DFT results

With optB88-vdW, we obtain for the (1 1 1) face of ceria (CeO$_2$) (9.3 Å film) (remark: doubtful: it includes the strain energy of another functional's geometry) a surface energy γ of 0.86 J/m^2. Experimentally, CeO2 (Fm-3m) has a mean surface energy of 1.16 J/m² (surface enthalpy, anhydrous surface, averaged over facets, calorimetry on nanoparticles).
With DFT-LDA, we obtain for Ir substituting for Rh in SrRhZnIn (space group R3m) (1 in 8) (remark: doubtful: it includes the strain energy of another functional's geometry) an energy of substitution of 0.35 eV.